{"formula": "TaMoRu₂Ni₂Si₆", "sg": "Cm", "xc": "mBEEF", "remark": "doubtful: it includes the strain energy of another functional's geometry", "alloy formation enthalpy from the R3m parent compounds TaRuNiSi₃ and MoRuNiSi₃ [meV per atom]": 2.605}